Calculated properties

chalcopyrite AlAgSe2, (1 1 0) surface, 8.5-Å-thick slab by DFT-PBE => IP 5.75 eV
Ge3SSeTe (Cm), (0 1 0) surface, 8.0-Å-thick slab by LAK => IP 5.10 eV
InN (F-43m), (1 1 0) surface, 5.4-Å-thick slab by DFT (LDA) => IP 5.49 eV
ordered WSe0.25S1.75, neutral sulfur vacancy (site 3 of 3) in a sheet, calculated in a cell of 36 atoms by DFT-r2SCAN (remark: doubtful) => IP 5.84 eV
galena (PbS), (0 0 1) surface, 14.8-Å-thick slab by DFT-r2SCAN => IP 4.43 eV [observed: PbS (Fm-3m): ionisation energy 5 eV (photoemission threshold)]
Sn2SSe3 (C2/m), sheet, 1 layer by PBE+D3(BJ) => IP 5.96 eV
LiCoPO4 (I-4), (100) surface, 4.8 Å film by DFT-PBEsol => IP 5.41 eV
AuRbO2 (Cmcm), (1 0 0) surface, 7.1-Å-thick slab by HSE06@PBE => IP 4.90 eV
zinc-blende CuCl (F-43m), (110) surface, 3.8 Å film by DFT-PBE => IP 4.74 eV
GeBi2Te4 (R-3m), nanosheet, 2L by DFT (LDA) => IP 4.91 eV
LiBGeO4 (I-4), (1 0 0) surface, 4.6-Å-thick slab by DFT-PBE => IP 6.93 eV
alpha-V2O5 (Pmmn), (010) surface, 11.6 Å film by DFT-PBEsol => IP 6.66 eV
BP (P-6m2), nanosheet, 2L by DFT (LDA) (remark: doubtful) => IP 5.38 eV
ordered Mg0.75Zn0.25O (C2/m), (0 1 0) surface, 7.6-Å-thick slab by DFT-HSE06 => IP 5.66 eV
MoTe2, Se substituting for Te in a sheet, 1 in 24 by DFT-PBEsol => IP 4.96 eV
monoclinic InSe, nanosheet, 2L by PBE+D3(BJ) => IP 5.45 eV